r2SCAN+rVV10 run on bilayer of BiTeCl (Te-Bi-Cl from the bottom) on BiTeCl (Cl-Bi-Te from the bottom) with its upper layer shifted 5/6 of the cell's long diagonal from AcB BaC stacking, sites lettered from the bottom, anions in capitals, AcB CbA is at 1/3 (remark: not checked against measurements) finished: E − E(AcB CbA) = 55.48 meV per unit cell, interlayer distance between facing atomic planes = 3.806 Å